Task: estimate the PBEsol result for β-N4Si3 [P63/m] (-1.6% (0001) biaxial strain).
Answer: ε(0) 8.2
Measurements on unstrained N4Si3 (P63/m) find a static permittivity of 7.9 (ceramic, hot-pressed, at 10 GHz).